Simulation summary

When Hf₂TaGe₂ (space group No. 127) is calculated with Ziman's formula (on r²SCAN's electron-phonon coupling, with PBEsol's spin-orbit correction), the rise of the phonon-limited resistivity with temperature at 300 K in r2SCAN, with any correction for spin-orbit coupling is 0.358 % per K. When InAlS₃ (space group No. 169) is calculated with HSE06, the lattice thermal conductivity in its best direction at 300 K by the Boltzmann equation in HSE06 is 4.50 W/(m K). When NbVInC (space group No. 164) is calculated with r²SCAN, the bulk modulus is 157 GPa. We ran r²SCAN on ternary skutterudite Rh2Ge3Se3 (space group R-3) and found that its calculated band gap is 0.65 eV. We ran a photodiode's simulation (drift-diffusion, with HSE06's gap and AMSET on r²SCAN's bands) on Mg₃Al₁₄O₂₄ (space group No. 8) (remark: for evenly absorbed light, since the calculation absorbs none) and found that its photodiode bandwidth is 0.61 GHz and its saturation current density is 148.9 A/cm². We ran r²SCAN+U on YCr(BO₃)₂ (space group No. 148) and found that its formation energy is -2.99 eV/atom. When CaLu₂O₄ (space group No. 62) is calculated with HSE06, the calculated least direct gap is 5.35 eV. We ran r²SCAN+rVV10 on Sn₃Se₃S (space group No. 11) and found that its volume is 26.2 Å³/atom.